Task: estimate the r2SCAN with spin–orbit coupling result for C14H8O3 (space group P2_12_12).
Answer: electronic band gap at the r2SCAN+SOC level 3.20 eV